Computed values

Formula  Symmetry  System  Method  Result  measured
Nb2Mn2Mg2O9  P-3c1, #165  -  PBE+U  lattice parameter along the a axis 5.288 angstrom; lattice constant c 14.47 angstrom  -
ZrTi2Si2Ge  Cmmm  -  GGA-PBE  lattice parameter along the a axis 3.759 angstrom; lattice parameter b 4.577 angstrom; lattice constant c 11.40 angstrom; ρ 5.348 g/cm^3; mean nearest-neighbor separation 2.629 angstrom; minimum distance from Si to its nearest neighbors 2.584 angstrom  -
MoTi  Cmmm, #65  ε_[010] = -2.4%, uniaxial  GGA-PBE  lattice parameter along the a axis 3.201 angstrom; lattice parameter b 4.554 angstrom; lattice constant c 4.349 angstrom; ρ 7.532 g/cm^3; mean nearest-neighbor separation 2.700 angstrom; minimum distance from Mo to its nearest neighbors 2.700 angstrom  -
Sn2Cu2AuAg3  Pm, #6  -  GGA-PBEsol  lattice parameter along the a axis 5.844 angstrom; lattice parameter b 4.532 angstrom; lattice constant c 5.869 angstrom; ρ 10.84 g/cm^3; mean nearest-neighbor separation 2.762 angstrom; angle between the a and c axes of the conventional cell 119.3 °  -
ordered W0.5Mo0.5CO  Cm, #8  ε_[010] = +1%, uniaxial  PBE+D3(BJ)  lattice parameter along the a axis 12.44 angstrom; lattice parameter b 2.835 angstrom; lattice constant c 3.722 angstrom; ρ 8.496 g/cm^3; mean nearest-neighbor separation 1.628 angstrom; minimum distance from W to its nearest neighbors 2.098 angstrom  -
Au5HCl4  I4/mmm  at 1.5 GPa  r²SCAN+D3(BJ)  lattice parameter along the a axis 10.45 angstrom; lattice constant c 4.047 angstrom; ρ 8.483 g/cm^3; mean nearest-neighbor separation 2.181 angstrom; minimum distance from Cl to its nearest neighbors 2.425 angstrom; maximum first-shell bond length around chlorine 2.425 angstrom  -
Cu3Ir3V2  P-4m2, #115  -  GGA-PBEsol  lattice parameter along the a axis 3.687 angstrom; lattice constant c 7.543 angstrom; ρ 14.07 g/cm^3; mean nearest-neighbor separation 2.591 angstrom; minimum distance from V to its nearest neighbors 2.574 angstrom; maximum first-shell bond length around vanadium 2.703 angstrom  -
PtNi3Al4  P4/mmm  -  GGA-PBEsol  lattice parameter along the a axis 2.895 angstrom; lattice constant c 11.81 angstrom; ρ 8.034 g/cm^3; mean nearest-neighbor separation 2.506 angstrom; minimum distance from Al to its nearest neighbors 2.486 angstrom; maximum first-shell bond length around aluminum 2.895 angstrom  -
Mg3Hg3Se5S  Cm  +1% biaxial strain in the (001) plane  GGA-PBE  lattice parameter along the a axis 7.554 angstrom; lattice parameter b 13.09 angstrom; lattice constant c 7.350 angstrom; ρ 5.358 g/cm^3; mean nearest-neighbor separation 2.586 angstrom; minimum distance from Mg to its nearest neighbors 2.479 angstrom  -
ordered Hf0.6Ti0.4N  C2/m, #12  biaxial ε∥ = +0.75%, (100) plane  GGA-PBE  lattice parameter along the a axis 10.38 angstrom; lattice parameter b 3.173 angstrom; lattice constant c 7.755 angstrom; ρ 10.49 g/cm^3; mean nearest-neighbor separation 2.188 angstrom; minimum distance from Hf to its nearest neighbors 2.215 angstrom  -
rock-salt ScN  Fm-3m, #225  -  r²SCAN  lattice parameter along the a axis 4.510 angstrom; ρ 4.270 g/cm^3; mean nearest-neighbor separation 2.255 angstrom  a = 4.501 Å (rock-salt, relaxed), density = 4.21 g/cm³ (cubic, theoretical (fully dense) density)
TlIn3N4  P3m1  -  GGA-PBEsol  lattice parameter along the a axis 3.569 angstrom; lattice constant c 11.57 angstrom; ρ 7.869 g/cm^3; mean nearest-neighbor separation 2.170 angstrom  -